Calculated properties

Within r2SCAN+rVV10 with HSE06 band edges, a film of rhombohedral HgIn(10-14) on tetragonal ZnIn₂Se₄(100) (remark: this method failed a lab check: a barrier's change between two metals on one substrate) is found to have an n-type Schottky barrier height of 0.30 eV and a p-type Schottky barrier height of 1.52 eV. ScCu2Ga on BP(001) was studied in r2SCAN with HSE06 band edges (remark: this method failed its lab check), where its n-type Schottky barrier height equals 0.58 eV and its p-type Schottky barrier height equals 1.36 eV. Within r2SCAN with HSE06 band edges, Ag3In on AlGaN2(000-1) (remark: this method failed its lab check) is found to have an n-type Schottky barrier height of 2.84 eV and a p-type Schottky barrier height of 1.34 eV. a film of cubic PrCd(110) on cubic Gd₂O₃(110) was studied in r2SCAN+rVV10 with HSE06 band edges (remark: this method failed a lab check: a barrier's change between two metals on one substrate; 4f levels left out), where its n-type Schottky barrier height equals 0.95 eV and its p-type Schottky barrier height equals 4.45 eV. the YB₁₂/GaP(001) interface was studied in r2SCAN with HSE06 band edges (remark: this method failed its lab check), where its n-type Schottky barrier height equals 1.04 eV and its p-type Schottky barrier height equals 1.19 eV. the Mg/BAs(001) interface was studied in r2SCAN with HSE06 band edges (remark: this method failed a lab check: a barrier's change between two contacts on one III–V crystal; this method failed a lab check: a barrier's change between two nitrides or other such compounds on Si or Ge), where its n-type Schottky barrier height equals 1.43 eV and its p-type Schottky barrier height equals 0.33 eV. the TiC/6H-SiC(0001) interface was studied in r2SCAN with HSE06 band edges (remark: this method failed its lab check), where its n-type Schottky barrier height equals 0.89 eV and its p-type Schottky barrier height equals 2.02 eV. a film of hexagonal Re(0001) on rhombohedral B₆P(10-11) was studied in r2SCAN+rVV10 with HSE06 band edges (remark: this method failed a lab check: a barrier's change between two metals on one substrate), where its n-type Schottky barrier height equals 1.46 eV and its p-type Schottky barrier height equals 1.75 eV. Mo2C on ZnSe(110) was studied in r2SCAN with HSE06 band edges (remark: this method failed a lab check: a barrier's change between two contacts on one III–V crystal; this method failed a lab check: a barrier's change between two nitrides or other such compounds on Si or Ge), where its n-type Schottky barrier height equals 0.47 eV and its p-type Schottky barrier height equals 1.82 eV. a film of hexagonal Pt₂B(0001) on cubic GaP(111)B was studied in r2SCAN+rVV10 with HSE06 band edges (remark: this method failed a lab check: a barrier's change between two metals on one substrate), where its n-type Schottky barrier height equals 1.48 eV and its p-type Schottky barrier height equals 0.73 eV. a film of orthorhombic TiSi(001) on orthorhombic BaCO₃(001) was studied in r2SCAN+rVV10 with HSE06 band edges (remark: this method failed a lab check: a barrier's change between two metals on one substrate), where its n-type Schottky barrier height equals 1.54 eV and its p-type Schottky barrier height equals 4.72 eV. Within r2SCAN+rVV10 with HSE06 band edges, the interface between Os(0001) and La₂SiO₅(−101) (X1 oxyorthosilicate type) is found to have an n-type Schottky barrier height of 3.24 eV. Within r2SCAN with HSE06 band edges, the C₄₉-TiSi₂/InAs(110) interface (remark: this method failed a lab check: a barrier's change between two contacts on one III–V crystal; this method failed a lab check: a barrier's change between two nitrides or other such compounds on Si or Ge) is found to have an n-type Schottky barrier height of -0.38 eV and a p-type Schottky barrier height of 0.63 eV. Within r2SCAN+rVV10 with HSE06 band edges, a film of tetragonal Mn₃Ga(001) on trigonal Er₂O₂Se(01-11) (remark: this method failed a lab check: a barrier's change between two metals on one substrate; 4f levels left out) is found to have an n-type Schottky barrier height of 1.11 eV and a p-type Schottky barrier height of 1.86 eV. the HfSi₂/AlGaN₂(0001) interface was studied in r2SCAN with HSE06 band edges (remark: this method failed its lab check), where its n-type Schottky barrier height equals 0.52 eV and its p-type Schottky barrier height equals 3.67 eV. Within r2SCAN+rVV10 with HSE06 band edges, Na(110) on MgO(110) (rock salt structure) is found to have an n-type Schottky barrier height of 2.30 eV. Within r2SCAN with HSE06 band edges, the AuGa₂/InAs(001) interface (remark: this method failed a lab check: a barrier's change between two contacts on one III–V crystal; this method failed a lab check: a barrier's change between two nitrides or other such compounds on Si or Ge) is found to have an n-type Schottky barrier height of -0.30 eV and a p-type Schottky barrier height of 0.55 eV. an amorphous Zr₀.₉Sr₀.₁O₁.₉/4H-SiC gate stack was studied in r2SCAN with hybrid band edges (remark: a learned potential made the glass; this method failed a lab check: barrier for electrons), where its conduction-band offset (insulator minus the semiconductor) equals 0.298 eV. the interface between TiN(001) and GaN(10−10) (wurtzite type) was studied in r2SCAN+rVV10 with HSE06 band edges, where its n-type Schottky barrier height equals 0.86 eV. Experiment gives TiN on GaN a Schottky barrier for electrons of 0.46 eV (single crystal, (0001) face, 273 K, n-type, sputtered contact film also contains alpha-Ti, current-voltage). a film of cubic Au(111) on hexagonal InGaO₃(0001) was studied in r2SCAN+rVV10 with HSE06 band edges (remark: this method failed a lab check: a barrier's change between two metals on one substrate), where its n-type Schottky barrier height equals -0.09 eV and its p-type Schottky barrier height equals 3.39 eV. Within r2SCAN with HSE06 band edges, the ScB₂/6H-SiC(0001) interface (remark: this method failed its lab check) is found to have an n-type Schottky barrier height of 0.97 eV and a p-type Schottky barrier height of 1.94 eV. Within r2SCAN+rVV10 with HSE06 band edges, a film of orthorhombic PtSi(100) on hexagonal YInO₃(11-20) (remark: this method failed a lab check: a barrier's change between two metals on one substrate) is found to have an n-type Schottky barrier height of 0.13 eV and a p-type Schottky barrier height of 3.44 eV. I4/mcm TiSb2(110) on I41/amd Mg2NF(001) was studied in r2SCAN+rVV10 with HSE06 band edges (remark: this method failed a lab check: a barrier's change between two metals on one substrate), where its n-type Schottky barrier height equals 1.33 eV and its p-type Schottky barrier height equals 2.34 eV. the Fe₃Si/c-BN(110) interface was studied in r2SCAN with HSE06 band edges (remark: this method failed its lab check), where its n-type Schottky barrier height equals 2.42 eV and its p-type Schottky barrier height equals 3.36 eV. Within r2SCAN+rVV10 with HSE06 band edges, a film of orthorhombic Nb₅B₆(010) on cubic CsBr(110) (remark: this method failed a lab check: a barrier's change between two metals on one substrate) is found to have an n-type Schottky barrier height of 0.93 eV and a p-type Schottky barrier height of 4.63 eV. Within r2SCAN with HSE06 band edges, Pd2As on BeTe(110) (remark: this method failed its lab check) is found to have an n-type Schottky barrier height of 1.75 eV and a p-type Schottky barrier height of 0.66 eV. a film of tetragonal CuAl₂(110) on tetragonal CdGeAs₂(110) was studied in r2SCAN+rVV10 with HSE06 band edges (remark: this method failed a lab check: a barrier's change between two metals on one substrate), where its n-type Schottky barrier height equals -0.20 eV and its p-type Schottky barrier height equals 0.65 eV. the ZrGe₂/H-terminated diamond(001) interface was studied in r2SCAN with HSE06 band edges (remark: this method failed its lab check), where its n-type Schottky barrier height equals 4.89 eV and its p-type Schottky barrier height equals 0.40 eV. Within r2SCAN with HSE06 band edges, the VIr₃/3C-SiC(001) interface (remark: this method failed its lab check) is found to have an n-type Schottky barrier height of 0.67 eV and a p-type Schottky barrier height of 1.55 eV. Within r2SCAN+rVV10 with HSE06 band edges, a film of orthorhombic LaRh(001) on hexagonal Zr₂N₂S(0001) (remark: this method failed a lab check: a barrier's change between two metals on one substrate) is found to have an n-type Schottky barrier height of -0.15 eV and a p-type Schottky barrier height of 1.58 eV. the interface between Cu(111) and GaN(11−20) (wurtzite type) was studied in r2SCAN+rVV10 with HSE06 band edges, where its n-type Schottky barrier height equals 1.37 eV. As measured, Cu on GaN has a Schottky barrier for electrons of 1.15 eV (film, 5e+17 carriers per cm³, 298 K, n-type, sputtered Cu, ideality factor 1.2, I-V). Within r2SCAN+rVV10 with HSE06 band edges, a film of cubic Ag(111) on SiO₂(101) [I-42d] (remark: this method failed a lab check: a barrier's change between two metals on one substrate) is found to have an n-type Schottky barrier height of 3.44 eV and a p-type Schottky barrier height of 4.39 eV. In experiments on Ag on SiO2 (amorphous), the Schottky barrier for electrons is 4.15 eV (film, zero oxide field, internal photoemission).